Relaxed structures from a DFT study of Ga on Mo's site in free-standing monolayer 2H-MoSe2

They can include metastable forms and reference structures, such as a clean host or a free molecule. Learned potentials proposed many of the starting structures, and made any amorphous part.

A slab (GaMo35Se72, charge -1), relaxed in HSE06:
108
Lattice="19.6876 0 0 -9.8438 17.05 0 0 0 19" pbc="T T F"
Se 1.634 4.846 7.638
Se -4.83 16.042 7.639
Se 3.205 1.85 7.674
Se 6.552 1.883 7.661
Se 9.847 1.892 7.688
Se 13.129 1.89 7.735
Se 4.906 4.732 7.661
Se 8.197 4.733 7.68
Se 11.482 4.732 7.699
Se 14.76 4.734 7.724
Se -1.676 4.779 7.702
Se -3.285 7.597 7.688
Se -0.005 7.615 7.683
Se 3.29 7.613 7.678
Se 6.563 7.582 7.688
Se 9.839 7.578 7.699
Se 13.121 7.575 7.702
Se -4.907 10.406 7.688
Se -1.624 10.429 7.684
Se 1.661 10.444 7.689
Se 4.938 10.445 7.707
Se 8.201 10.425 7.735
Se 11.48 10.415 7.725
Se -6.544 13.209 7.703
Se -3.251 13.238 7.683
Se 0.031 13.266 7.689
Se 3.325 13.286 7.737
Se -1.606 16.093 7.678
Se 1.671 16.104 7.708
Se 16.388 1.874 7.793
Se -0.041 2.024 7.783
Se 6.612 13.307 7.792
Se 9.817 13.256 7.794
Se -8.112 16.003 7.785
Se 4.986 16.122 7.792
Se 8.472 16.258 8.121
Mo 9.853 -0.002 9.34
Mo 4.895 2.826 9.291
Mo 8.185 2.831 9.323
Mo 1.583 2.997 9.28
Mo -0.001 5.734 9.337
Mo 3.281 5.71 9.317
Mo 6.545 5.672 9.322
Mo 9.833 5.677 9.34
Mo -4.915 8.529 9.346
Mo -1.641 8.547 9.339
Mo 1.645 8.549 9.332
Mo 4.925 8.534 9.34
Mo -3.262 11.355 9.339
Mo 0.015 11.375 9.339
Mo -4.879 14.182 9.337
Mo -1.617 14.2 9.333
Mo -6.456 16.922 9.282
Mo -3.258 17.036 9.317
Mo 11.466 2.843 9.355
Mo 14.742 2.858 9.4
Mo 17.943 2.956 9.411
Mo -3.291 5.737 9.359
Mo 13.113 5.689 9.355
Mo 8.196 8.508 9.355
Mo 11.483 8.511 9.355
Mo -6.521 11.331 9.359
Mo 9.846 11.337 9.4
Mo 3.289 11.37 9.36
Mo 6.552 11.361 9.389
Mo 11.531 14.061 9.412
Mo 1.648 14.213 9.36
Mo 4.937 14.217 9.426
Mo 3.271 17.043 9.39
Mo 16.346 0.047 9.524
Mo 8.214 14.133 9.524
Ga 9.721 16.977 10.079
Se 3.195 1.845 10.878
Se 6.526 1.891 10.958
Se 9.815 1.894 10.988
Se 13.085 1.905 11.028
Se 4.901 4.706 10.957
Se 8.181 4.723 10.974
Se 11.465 4.739 10.999
Se -1.659 4.845 11.032
Se 1.647 4.809 10.991
Se 14.75 4.778 11.016
Se -3.279 7.616 11.006
Se 0.005 7.615 10.987
Se 3.284 7.59 10.979
Se 6.548 7.553 10.987
Se 9.837 7.56 10.999
Se 13.127 7.579 11
Se -4.888 10.403 11.006
Se -1.623 10.429 10.992
Se 1.642 10.425 10.997
Se 4.909 10.401 11.015
Se 8.192 10.379 11.028
Se 11.513 10.384 11.017
Se -6.477 13.19 11.033
Se -3.246 13.246 10.988
Se 0.006 13.26 10.997
Se 3.266 13.252 11.027
Se -4.855 16.072 10.991
Se -1.629 16.099 10.979
Se 1.618 16.101 11.016
Se 16.36 1.972 11.095
Se -0.022 2.12 11.064
Se 6.525 13.196 11.1
Se 9.887 13.182 11.096
Se -8.018 15.971 11.066
Se 4.847 16.102 11.1
Se 7.985 15.977 11.362

A slab (GaMo35Se72, charge -1), relaxed in HSE06:
108
Lattice="19.6876 0 0 -9.8438 17.05 0 0 0 19" pbc="T T F"
Se 9.844 1.892 7.849
Se -1.649 4.813 7.821
Se 1.649 4.813 7.821
Se -3.284 7.598 7.846
Se 0 7.608 7.85
Se 3.284 7.598 7.846
Se 6.56 7.572 7.849
Se 13.127 7.572 7.849
Se -4.911 10.411 7.843
Se -1.637 10.427 7.845
Se 1.637 10.427 7.845
Se 4.911 10.411 7.843
Se -6.538 13.226 7.838
Se 6.538 13.226 7.838
Se 9.844 13.227 7.849
Se 0 13.259 7.845
Se -4.872 16.076 7.823
Se -1.63 16.097 7.848
Se 1.63 16.097 7.848
Se 4.872 16.076 7.823
Se 3.259 1.882 7.878
Se 6.561 1.891 7.851
Se 13.126 1.891 7.851
Se 16.428 1.882 7.878
Se 0 2.014 7.877
Se 4.918 4.737 7.851
Se 8.202 4.732 7.852
Se 11.486 4.731 7.852
Se 14.769 4.737 7.851
Se 9.844 7.57 7.85
Se 8.194 10.404 7.853
Se 11.493 10.404 7.853
Se -3.27 13.251 7.851
Se 3.27 13.251 7.851
Se -8.14 16.054 7.87
Se 8.14 16.054 7.87
Mo 4.926 2.844 9.5
Mo 8.204 2.835 9.5
Mo 11.484 2.835 9.5
Mo 14.762 2.844 9.5
Mo -1.667 2.99 9.501
Mo 1.667 2.99 9.5
Mo -3.283 5.716 9.5
Mo 0 5.722 9.5
Mo 3.283 5.716 9.5
Mo 6.559 5.681 9.5
Mo 9.844 5.677 9.5
Mo 13.129 5.681 9.5
Mo -4.92 8.528 9.499
Mo -1.643 8.543 9.5
Mo 1.643 8.543 9.5
Mo 4.92 8.528 9.499
Mo 8.2 8.511 9.499
Mo 11.488 8.511 9.499
Mo -6.535 11.346 9.499
Mo 6.535 11.346 9.499
Mo 9.844 11.341 9.499
Mo -3.274 11.358 9.499
Mo 0 11.371 9.499
Mo 3.274 11.358 9.499
Mo 8.177 14.101 9.499
Mo 11.51 14.101 9.498
Mo -4.904 14.199 9.499
Mo -1.632 14.202 9.499
Mo 1.632 14.202 9.499
Mo 4.904 14.199 9.499
Mo -6.454 16.994 9.499
Mo -3.266 17.037 9.499
Mo 0 17.048 9.5
Mo 3.266 17.037 9.5
Mo 6.454 16.994 9.499
Ga 9.844 17.022 9.497
Se 3.259 1.881 11.121
Se 6.561 1.891 11.148
Se 13.126 1.89 11.148
Se 16.428 1.881 11.122
Se 0 2.015 11.124
Se 4.918 4.737 11.148
Se 8.202 4.732 11.147
Se 11.486 4.732 11.147
Se 14.769 4.737 11.148
Se 0 7.609 11.15
Se 6.56 7.572 11.15
Se 9.844 7.57 11.149
Se 13.127 7.573 11.15
Se 8.194 10.404 11.146
Se 11.493 10.404 11.146
Se 9.844 13.227 11.149
Se -3.271 13.251 11.148
Se 3.271 13.251 11.148
Se -8.141 16.056 11.125
Se 8.142 16.056 11.125
Se 9.844 1.892 11.15
Se -1.649 4.814 11.179
Se 1.649 4.814 11.179
Se -3.284 7.599 11.154
Se 3.284 7.599 11.154
Se -4.911 10.411 11.156
Se -1.637 10.427 11.154
Se 1.637 10.427 11.154
Se 4.911 10.411 11.156
Se -6.538 13.226 11.16
Se 6.538 13.226 11.16
Se 0 13.259 11.154
Se -4.872 16.076 11.176
Se -1.63 16.097 11.151
Se 1.63 16.097 11.151
Se 4.872 16.076 11.176

A slab (GaMo35Se72, charge -2, net moment 1 μB), relaxed in r2SCAN+rVV10:
108
Lattice="19.822 0 0 -9.911 17.1663 0 0 0 19" pbc="T T F"
Se 6.616 1.902 7.848
Se 9.918 1.904 7.844
Se 13.227 1.899 7.846
Se -1.65 4.844 7.81
Se 1.667 4.827 7.825
Se 4.957 4.777 7.848
Se 8.264 4.766 7.845
Se 11.573 4.763 7.847
Se 14.881 4.762 7.846
Se -3.302 7.648 7.841
Se 6.608 7.629 7.844
Se 9.915 7.627 7.845
Se 13.222 7.626 7.844
Se 0.004 7.657 7.843
Se 3.305 7.65 7.836
Se -4.943 10.487 7.838
Se -1.649 10.497 7.838
Se 1.644 10.496 7.838
Se 4.939 10.48 7.836
Se 8.252 10.485 7.848
Se 11.572 10.486 7.848
Se -6.579 13.327 7.826
Se -3.295 13.347 7.846
Se -0.004 13.346 7.838
Se 3.283 13.335 7.843
Se 6.567 13.311 7.826
Se -4.918 16.2 7.825
Se -1.641 16.204 7.838
Se 1.637 16.203 7.841
Se 4.891 16.174 7.81
Se 3.312 1.913 7.853
Se 16.565 1.881 7.883
Se 0.012 2.004 7.876
Se 9.911 13.34 7.851
Se -8.22 16.191 7.877
Se 8.181 16.156 7.875
Ga 0.004 -0.001 9.498
Mo 3.405 0 9.499
Mo 4.966 2.866 9.5
Mo 8.27 2.858 9.5
Mo 11.572 2.852 9.5
Mo 14.876 2.856 9.5
Mo -1.644 3.016 9.501
Mo 1.719 2.971 9.5
Mo 6.612 5.725 9.5
Mo 9.918 5.719 9.5
Mo 13.228 5.719 9.5
Mo -3.295 5.751 9.5
Mo 0.002 5.759 9.5
Mo 3.303 5.764 9.5
Mo -4.95 8.588 9.5
Mo -1.65 8.602 9.5
Mo 1.656 8.601 9.5
Mo 4.951 8.587 9.5
Mo 8.259 8.578 9.5
Mo 11.571 8.576 9.5
Mo -6.577 11.435 9.5
Mo -3.294 11.438 9.5
Mo -0.003 11.446 9.5
Mo 3.291 11.432 9.5
Mo 6.571 11.424 9.5
Mo 9.912 11.432 9.5
Mo 8.203 14.193 9.5
Mo 11.609 14.218 9.499
Mo -4.943 14.299 9.5
Mo -1.641 14.301 9.5
Mo 1.637 14.295 9.5
Mo 4.925 14.286 9.5
Mo -3.28 17.145 9.5
Mo 3.284 17.145 9.5
Mo 6.479 17.082 9.5
Mo -0.001 17.16 9.5
Se 3.312 1.912 11.146
Se 16.565 1.881 11.118
Se 0.011 2.004 11.124
Se 9.911 13.34 11.148
Se -8.222 16.192 11.121
Se 8.183 16.157 11.123
Se 6.616 1.902 11.151
Se 9.918 1.904 11.156
Se 13.227 1.899 11.154
Se -1.65 4.844 11.19
Se 1.667 4.827 11.175
Se 4.957 4.777 11.152
Se 8.264 4.766 11.154
Se 11.573 4.763 11.152
Se 14.881 4.763 11.154
Se -3.302 7.648 11.158
Se 6.608 7.629 11.155
Se 9.915 7.627 11.154
Se 13.222 7.626 11.156
Se 0.004 7.657 11.157
Se 3.305 7.65 11.164
Se -4.943 10.487 11.162
Se -1.649 10.497 11.162
Se 1.644 10.496 11.162
Se 4.939 10.48 11.164
Se 8.252 10.485 11.152
Se 11.572 10.486 11.151
Se -6.58 13.328 11.173
Se -3.295 13.347 11.153
Se -0.004 13.347 11.162
Se 3.283 13.335 11.156
Se 6.567 13.311 11.174
Se -4.918 16.2 11.174
Se -1.641 16.204 11.162
Se 1.637 16.203 11.158
Se 4.891 16.174 11.19

A slab (GaMo35Se72, charge -2, net moment 3 μB), relaxed in r2SCAN+rVV10:
108
Lattice="19.822 0 0 -9.911 17.1663 0 0 0 19" pbc="T T F"
Se 6.598 1.897 7.85
Se 9.911 1.901 7.846
Se 13.224 1.898 7.848
Se 4.945 4.763 7.85
Se 14.877 4.763 7.848
Se -1.656 4.869 7.806
Se 1.657 4.868 7.806
Se 6.605 7.622 7.848
Se 9.911 7.621 7.849
Se 13.218 7.623 7.847
Se -3.307 7.655 7.844
Se 0 7.676 7.844
Se 3.308 7.655 7.845
Se -4.943 10.483 7.84
Se -1.646 10.5 7.84
Se 1.647 10.5 7.84
Se 4.943 10.482 7.839
Se -6.571 13.314 7.83
Se -3.285 13.334 7.847
Se 0 13.347 7.84
Se 3.285 13.333 7.846
Se 6.572 13.314 7.828
Se -4.88 16.167 7.795
Se -1.638 16.202 7.845
Se 1.638 16.202 7.843
Se 4.881 16.167 7.793
Se 3.252 1.884 7.895
Se 16.57 1.885 7.892
Se 0.001 2.025 7.881
Se 8.255 4.759 7.852
Se 11.567 4.76 7.851
Se 8.252 10.479 7.852
Se 11.572 10.479 7.852
Se 9.912 13.333 7.852
Se -8.192 16.166 7.865
Se 8.194 16.166 7.864
Mo 8.257 2.848 9.503
Mo 11.565 2.848 9.502
Mo 4.953 2.858 9.503
Mo 14.869 2.858 9.501
Mo -1.644 3.052 9.506
Mo 1.645 3.053 9.507
Mo 6.599 5.717 9.504
Mo 9.911 5.713 9.504
Mo 13.223 5.717 9.503
Mo -3.301 5.76 9.502
Mo 0 5.785 9.504
Mo 3.301 5.76 9.504
Mo -4.955 8.589 9.504
Mo -1.653 8.61 9.504
Mo 1.654 8.61 9.504
Mo 4.956 8.589 9.504
Mo 8.256 8.57 9.504
Mo 11.566 8.57 9.504
Mo -6.575 11.427 9.503
Mo -3.292 11.432 9.504
Mo 0 11.449 9.504
Mo 3.293 11.432 9.503
Mo 6.576 11.427 9.502
Mo 9.911 11.426 9.502
Mo 8.209 14.205 9.496
Mo 11.613 14.205 9.498
Mo -4.927 14.287 9.502
Mo -1.639 14.295 9.504
Mo 1.639 14.295 9.503
Mo 4.927 14.287 9.5
Mo -6.448 17.066 9.498
Mo -3.286 17.142 9.503
Mo 3.286 17.142 9.501
Mo 6.45 17.066 9.495
Ga 9.911 17.137 9.481
Mo 0 17.158 9.503
Se 3.254 1.88 11.111
Se 16.568 1.88 11.109
Se 0 2.032 11.132
Se 9.911 13.338 11.146
Se -8.206 16.178 11.115
Se 8.206 16.177 11.114
Se 6.598 1.897 11.157
Se 9.912 1.901 11.16
Se 13.225 1.897 11.155
Se 4.945 4.762 11.157
Se 8.255 4.759 11.156
Se 11.568 4.759 11.155
Se 14.878 4.761 11.156
Se -1.658 4.87 11.201
Se 1.658 4.871 11.202
Se 6.605 7.622 11.16
Se 9.911 7.621 11.159
Se 13.218 7.622 11.16
Se -3.307 7.654 11.162
Se 0 7.676 11.163
Se 3.308 7.655 11.163
Se -4.944 10.483 11.168
Se -1.646 10.5 11.168
Se 1.648 10.501 11.167
Se 4.944 10.484 11.167
Se 8.252 10.481 11.154
Se 11.571 10.481 11.154
Se -6.575 13.318 11.172
Se -3.286 13.335 11.159
Se 0.001 13.347 11.167
Se 3.287 13.335 11.158
Se 6.575 13.319 11.171
Se -4.885 16.168 11.207
Se -1.638 16.203 11.162
Se 1.64 16.203 11.161
Se 4.887 16.168 11.204

A slab (GaMo35Se72, charge -2, net moment 1 μB), relaxed in HSE06:
108
Lattice="19.6876 0 0 -9.8438 17.05 0 0 0 19" pbc="T T F"
Se -1.642 4.817 7.815
Se 1.655 4.799 7.831
Se -3.281 7.598 7.848
Se 0.003 7.607 7.85
Se 3.282 7.6 7.843
Se -4.909 10.415 7.845
Se -1.638 10.426 7.844
Se 1.632 10.425 7.845
Se 4.904 10.409 7.843
Se -6.529 13.233 7.83
Se 3.258 13.244 7.85
Se 6.516 13.219 7.831
Se -0.004 13.256 7.844
Se -4.879 16.087 7.829
Se -1.629 16.094 7.845
Se 1.624 16.093 7.848
Se 4.851 16.064 7.814
Se 3.289 1.9 7.862
Se 6.572 1.889 7.854
Se 9.849 1.892 7.85
Se 13.134 1.887 7.853
Se 16.45 1.87 7.893
Se 0.007 2 7.881
Se 4.922 4.746 7.855
Se 8.206 4.734 7.852
Se 11.492 4.732 7.854
Se 14.777 4.732 7.853
Se 6.562 7.578 7.851
Se 9.847 7.576 7.852
Se 13.131 7.574 7.85
Se 8.195 10.414 7.855
Se 11.494 10.414 7.855
Se -3.271 13.255 7.853
Se 9.844 13.251 7.861
Se 8.114 16.044 7.877
Se -8.156 16.075 7.878
Mo 4.935 2.849 9.499
Mo 8.214 2.839 9.499
Mo 11.491 2.834 9.5
Mo 14.77 2.84 9.5
Mo -1.636 3.006 9.501
Mo 1.703 2.959 9.5
Mo -3.276 5.715 9.5
Mo -0.001 5.724 9.5
Mo 3.281 5.727 9.499
Mo 6.566 5.687 9.499
Mo 9.849 5.681 9.499
Mo 13.136 5.682 9.5
Mo -4.918 8.53 9.5
Mo -1.64 8.545 9.5
Mo 1.644 8.544 9.5
Mo 4.916 8.529 9.499
Mo 8.202 8.52 9.499
Mo 11.492 8.517 9.499
Mo 6.525 11.346 9.499
Mo -6.531 11.355 9.499
Mo -3.271 11.36 9.499
Mo -0.003 11.369 9.5
Mo 3.267 11.355 9.5
Mo 9.844 11.351 9.499
Mo -8.143 14.115 9.499
Mo 8.137 14.097 9.499
Mo -4.906 14.199 9.499
Mo -1.63 14.203 9.499
Mo 1.625 14.198 9.5
Mo 4.887 14.19 9.5
Ga -9.833 17.044 9.496
Mo -6.451 17.042 9.498
Mo -3.255 17.029 9.499
Mo -0.002 17.045 9.5
Mo 3.257 17.03 9.5
Mo 6.424 16.964 9.5
Se 3.29 1.899 11.136
Se 6.571 1.889 11.144
Se 9.849 1.892 11.149
Se 13.134 1.887 11.147
Se 16.449 1.869 11.107
Se 0.007 2.001 11.12
Se 4.922 4.746 11.144
Se 8.206 4.734 11.146
Se 11.492 4.732 11.145
Se 14.777 4.733 11.147
Se 0.003 7.607 11.15
Se 6.562 7.578 11.148
Se 9.847 7.576 11.146
Se 13.13 7.575 11.149
Se 8.195 10.414 11.144
Se 11.494 10.415 11.144
Se 3.258 13.244 11.15
Se -3.271 13.255 11.146
Se 9.844 13.251 11.137
Se 8.117 16.045 11.119
Se -8.158 16.077 11.116
Se -1.642 4.818 11.186
Se 1.655 4.799 11.169
Se -3.281 7.598 11.151
Se 3.282 7.599 11.156
Se -4.909 10.415 11.154
Se -1.638 10.426 11.155
Se 1.632 10.425 11.154
Se 4.904 10.409 11.156
Se -6.529 13.233 11.169
Se 6.517 13.219 11.167
Se -0.004 13.256 11.155
Se -4.88 16.088 11.169
Se -1.63 16.094 11.154
Se 1.623 16.093 11.151
Se 4.851 16.063 11.185

A slab (GaMo35Se72, net moment 3 μB), relaxed in HSE06:
108
Lattice="19.6876 0 0 -9.8438 17.05 0 0 0 19" pbc="T T F"
Se 6.571 1.894 7.85
Se 9.845 1.895 7.847
Se 13.12 1.894 7.849
Se 4.928 4.741 7.849
Se 11.485 4.736 7.85
Se 14.764 4.74 7.849
Se -1.649 4.794 7.826
Se 1.653 4.794 7.826
Se -3.283 7.591 7.846
Se 3.287 7.591 7.846
Se 6.566 7.576 7.847
Se 13.125 7.576 7.847
Se -4.91 10.408 7.846
Se -1.635 10.421 7.845
Se 1.638 10.421 7.845
Se 4.913 10.408 7.846
Se 8.202 10.412 7.849
Se 11.489 10.413 7.85
Se -6.515 13.221 7.826
Se 6.518 13.221 7.825
Se 0.001 13.256 7.845
Se -4.864 16.081 7.826
Se -1.625 16.098 7.846
Se 1.628 16.098 7.846
Se 4.868 16.081 7.826
Se 3.279 1.891 7.869
Se 16.413 1.891 7.868
Se 0.003 1.991 7.869
Se 8.206 4.736 7.85
Se 0.001 7.596 7.85
Se 9.846 7.575 7.85
Se -3.263 13.251 7.851
Se 3.266 13.25 7.85
Se 9.845 13.265 7.869
Se -8.117 16.053 7.867
Se 8.12 16.051 7.868
Ga 0.001 -0.001 9.504
Mo 9.845 0.001 9.5
Mo 4.937 2.848 9.5
Mo 8.209 2.84 9.5
Mo 11.482 2.84 9.499
Mo 14.755 2.848 9.499
Mo -1.67 2.958 9.5
Mo 1.674 2.96 9.5
Mo -3.283 5.706 9.499
Mo 0.002 5.706 9.499
Mo 3.287 5.706 9.5
Mo 6.566 5.686 9.5
Mo 9.846 5.682 9.5
Mo 13.126 5.686 9.499
Mo -4.921 8.523 9.5
Mo -1.642 8.535 9.5
Mo 1.645 8.535 9.5
Mo 4.925 8.523 9.5
Mo 8.202 8.521 9.5
Mo 11.489 8.521 9.5
Mo -6.542 11.351 9.5
Mo -3.271 11.358 9.5
Mo 0.001 11.366 9.5
Mo 3.274 11.358 9.5
Mo 6.546 11.35 9.499
Mo 9.845 11.351 9.5
Mo -8.114 14.12 9.5
Mo 8.117 14.12 9.5
Mo -4.901 14.196 9.5
Mo -1.628 14.204 9.5
Mo 1.631 14.204 9.5
Mo 4.903 14.195 9.499
Mo -6.442 17.017 9.5
Mo -3.257 17.04 9.5
Mo 3.261 17.041 9.499
Mo 6.446 17.017 9.5
Se 3.28 1.891 11.131
Se 13.12 1.894 11.15
Se 16.411 1.891 11.131
Se 0.002 1.992 11.133
Se 8.206 4.736 11.149
Se 11.485 4.736 11.149
Se 14.764 4.741 11.15
Se 0.001 7.597 11.149
Se 9.846 7.575 11.149
Se -3.263 13.251 11.15
Se 3.265 13.25 11.149
Se 9.846 13.265 11.131
Se -8.117 16.053 11.132
Se 8.118 16.051 11.133
Se 6.571 1.894 11.15
Se 9.846 1.895 11.152
Se 4.928 4.741 11.15
Se -1.65 4.795 11.173
Se 1.654 4.796 11.174
Se -3.284 7.591 11.153
Se 3.287 7.591 11.153
Se 6.566 7.576 11.152
Se 13.125 7.576 11.152
Se -4.91 10.408 11.154
Se -1.635 10.421 11.155
Se 1.638 10.421 11.154
Se 4.913 10.408 11.153
Se 8.202 10.412 11.15
Se 11.489 10.412 11.15
Se -6.515 13.221 11.175
Se 6.517 13.22 11.174
Se 0.002 13.256 11.155
Se -4.863 16.082 11.175
Se -1.625 16.098 11.154
Se 1.628 16.098 11.153
Se 4.866 16.081 11.173

A slab (GaMo35Se72, charge +1, net moment 2 μB), relaxed in rev-vdW-DF2:
108
Lattice="19.8217 0 0 -9.9108 17.1661 0 0 0 19" pbc="T T F"
Se -7.977 16.051 7.619
Se 3.329 1.971 7.901
Se 0.01 2.131 7.911
Se -6.538 13.261 7.874
Se 6.528 13.284 7.948
Se 9.87 13.297 7.897
Se 8.064 16.089 7.9
Se -4.843 16.198 7.875
Se 6.644 1.922 7.957
Se 9.934 1.911 7.995
Se 13.232 1.911 8.02
Se -1.666 4.829 7.997
Se 4.975 4.799 7.969
Se 8.277 4.772 7.989
Se 11.576 4.761 8.008
Se 14.872 4.751 8.021
Se 1.669 4.868 7.951
Se -3.307 7.636 8.004
Se 6.611 7.627 7.983
Se 9.917 7.612 7.989
Se 13.223 7.608 7.995
Se -0.002 7.656 8
Se 3.309 7.655 7.986
Se -4.94 10.462 7.973
Se -1.646 10.488 7.989
Se 1.645 10.494 7.993
Se 4.935 10.472 7.985
Se 8.242 10.457 7.968
Se 11.569 10.451 7.956
Se -3.27 13.332 7.956
Se 0.005 13.347 7.989
Se 3.278 13.339 7.998
Se -1.62 16.213 7.973
Se 1.643 16.212 8.003
Se 4.893 16.194 7.994
Se 16.561 1.884 8.069
Ga -9.764 17.073 8.873
Mo 3.4 0.007 9.48
Mo 11.604 14.218 9.479
Mo 6.619 0 9.623
Mo 4.976 2.871 9.615
Mo 1.722 2.982 9.616
Mo -6.602 11.434 9.622
Mo -3.305 11.442 9.65
Mo 9.912 11.422 9.612
Mo 8.188 14.183 9.61
Mo -4.955 14.305 9.581
Mo -1.651 14.307 9.65
Mo 9.908 0.005 9.67
Mo 8.272 2.861 9.657
Mo 11.571 2.857 9.685
Mo 14.88 2.853 9.709
Mo -1.639 2.98 9.715
Mo -3.311 5.742 9.689
Mo 6.618 5.726 9.658
Mo 9.919 5.717 9.671
Mo 13.222 5.717 9.686
Mo 0.006 5.752 9.671
Mo 3.318 5.751 9.654
Mo -1.656 8.596 9.676
Mo 1.657 8.596 9.671
Mo 4.962 8.579 9.665
Mo 8.261 8.572 9.657
Mo 11.569 8.572 9.656
Mo 14.861 8.583 9.67
Mo -0.005 11.447 9.67
Mo 3.295 11.433 9.67
Mo 6.59 11.417 9.652
Mo 1.638 14.302 9.675
Mo 4.932 14.285 9.668
Mo 6.509 17.095 9.709
Mo 3.282 17.162 9.687
Se -8.462 16.331 10.906
Se 3.306 1.872 11.239
Se 0.031 2.013 11.247
Se 9.941 13.368 11.236
Se 8.187 16.136 11.235
Se 6.602 1.904 11.306
Se 9.905 1.908 11.349
Se 1.683 4.813 11.345
Se 4.965 4.758 11.316
Se 8.261 4.764 11.337
Se 3.314 7.639 11.342
Se 6.617 7.624 11.338
Se 9.916 7.63 11.337
Se 13.21 7.634 11.349
Se 0.005 7.655 11.348
Se -4.968 10.507 11.325
Se -1.664 10.507 11.343
Se 1.645 10.495 11.349
Se 4.953 10.477 11.341
Se 8.273 10.488 11.315
Se 11.562 10.498 11.305
Se 3.285 13.334 11.346
Se 6.586 13.303 11.341
Se -6.631 13.383 11.25
Se -3.332 13.368 11.298
Se -0.02 13.354 11.343
Se -4.994 16.216 11.251
Se -1.673 16.215 11.325
Se 13.214 1.902 11.369
Se 16.561 1.881 11.366
Se 11.563 4.768 11.356
Se 14.87 4.77 11.369
Se -1.653 4.853 11.381
Se -3.312 7.655 11.356
Se 1.626 16.207 11.355
Se 4.882 16.171 11.378

A slab (GaMo35Se72, net moment 3 μB), relaxed in rev-vdW-DF2:
108
Lattice="19.8217 0 0 -9.9108 17.1661 0 0 0 19" pbc="T T F"
Se 3.297 1.904 7.842
Se 6.612 1.908 7.827
Se 9.911 1.909 7.825
Se 13.21 1.909 7.827
Se 16.525 1.904 7.842
Se 0 2.008 7.846
Se -1.663 4.824 7.805
Se 1.663 4.824 7.805
Se 4.959 4.773 7.827
Se 8.26 4.769 7.829
Se 11.562 4.769 7.829
Se 14.863 4.773 7.827
Se -3.307 7.642 7.824
Se 0 7.648 7.829
Se 3.307 7.642 7.825
Se 6.609 7.629 7.825
Se 9.911 7.629 7.828
Se 13.213 7.629 7.825
Se -4.947 10.481 7.824
Se -1.648 10.493 7.823
Se 1.649 10.493 7.823
Se 4.947 10.481 7.824
Se 8.257 10.486 7.827
Se 11.564 10.486 7.827
Se -6.564 13.314 7.804
Se -3.288 13.343 7.829
Se 0 13.348 7.823
Se 3.288 13.343 7.829
Se 6.565 13.314 7.804
Se 9.911 13.359 7.841
Se -8.171 16.162 7.843
Se -4.901 16.195 7.804
Se -1.639 16.21 7.824
Se 1.639 16.21 7.824
Se 4.902 16.195 7.804
Se 8.172 16.162 7.844
Ga 0 0.001 9.496
Mo 9.911 0.003 9.5
Mo 4.965 2.867 9.5
Mo 8.263 2.86 9.5
Mo 11.559 2.86 9.5
Mo 14.857 2.867 9.5
Mo -1.687 2.973 9.5
Mo 1.687 2.973 9.5
Mo -3.307 5.743 9.5
Mo 0 5.742 9.5
Mo 3.307 5.743 9.5
Mo 6.608 5.726 9.5
Mo 9.911 5.722 9.5
Mo 13.214 5.726 9.5
Mo -1.655 8.593 9.5
Mo 1.655 8.593 9.5
Mo 4.958 8.582 9.5
Mo 8.256 8.581 9.5
Mo 11.566 8.581 9.5
Mo 14.864 8.582 9.5
Mo -6.591 11.431 9.5
Mo -3.296 11.437 9.5
Mo 0 11.445 9.5
Mo 3.297 11.437 9.5
Mo 6.591 11.431 9.5
Mo 9.911 11.433 9.5
Mo -8.181 14.219 9.499
Mo 8.181 14.219 9.499
Mo -4.939 14.296 9.5
Mo -1.642 14.303 9.5
Mo 1.642 14.303 9.5
Mo 4.939 14.296 9.5
Mo -6.493 17.141 9.499
Mo 6.493 17.141 9.499
Mo -3.284 17.159 9.5
Mo 3.284 17.159 9.5
Se 3.297 1.904 11.158
Se 6.612 1.908 11.173
Se 9.911 1.909 11.175
Se 13.21 1.908 11.173
Se 16.525 1.904 11.158
Se 0 2.008 11.155
Se -1.663 4.824 11.196
Se 1.663 4.824 11.196
Se 4.959 4.773 11.173
Se 8.26 4.769 11.172
Se 11.562 4.769 11.172
Se 14.863 4.773 11.173
Se -3.307 7.642 11.176
Se 0 7.648 11.172
Se 3.307 7.642 11.176
Se 6.609 7.629 11.176
Se 9.911 7.629 11.172
Se 13.213 7.629 11.176
Se -4.947 10.481 11.176
Se -1.649 10.493 11.177
Se 1.649 10.493 11.177
Se 4.947 10.481 11.176
Se 8.257 10.486 11.173
Se 11.564 10.486 11.173
Se -6.565 13.315 11.195
Se -3.288 13.343 11.171
Se 0 13.348 11.177
Se 3.288 13.343 11.171
Se 6.565 13.315 11.195
Se 9.911 13.36 11.157
Se -8.174 16.164 11.152
Se -4.902 16.195 11.195
Se -1.639 16.21 11.176
Se 1.639 16.21 11.176
Se 4.902 16.195 11.195
Se 8.173 16.164 11.153
